At the rev-vdW-DF2 level, the reaction N2H4* → 2 NH2* on Ru(10-15) precovered with 1.2 dmbd per nm² (1.69 nm² cell, dmbd: 2,3-dimethylbutadiene) shows a breaking N–N bond length in the transition state of 1.84 angstrom, a modulus of the imaginary harmonic frequency of the transition structure on a rigid slab of 488 cm^-1, a net adsorbate charge at the transition state from Bader analysis of -0.09 e and a ZPE correction to the forward barrier of -0.11 eV.
According to rev-vdW-DF2, the formation of 2 NH$_{2}$* from N$_{2}$H$_{4}$* on Ir(211) at a precoverage of 1.8 CH$_{2}$CHCH$_{2}$ nm⁻² (1.09 nm² cell) has a breaking N–N bond length in the transition state of 1.79 angstrom, a modulus of the imaginary harmonic frequency of the transition structure on a rigid slab of 436 cm^-1, a net adsorbate charge at the transition state from Bader analysis of 0.04 e and a ZPE correction to the forward barrier of -0.09 eV.
At the rev-vdW-DF2 level, the N$_{2}$(a) → 2 N(a) step on a Mo$_{5}$Si$_{3}$(110) slab with Si termination shows a breaking N–N bond length in the transition state of 1.69 angstrom, a modulus of the imaginary harmonic frequency of the transition structure on a rigid slab of 531 cm^-1, a net adsorbate charge at the transition state from Bader analysis of -1.96 e and a ZPE correction to the forward barrier of -0.09 eV.